Simulation summary

DFT-r2SCAN run on Li3GdI6(110) surface [C2/m] finished: surface energy = 0.11 J/m²
DFT-r2SCAN run on Na7Bi2Nb5O21(10-11) surface [R3] (remark: may be polar) finished: surface energy = 1.06 J/m²
DFT-r2SCAN run on BaLaW2ON5 [Cm], (010) surface finished: surface energy = 2.33 J/m²
DFT-r2SCAN run on CdPoO3(01-12) surface [R-3] finished: surface energy = 0.49 J/m²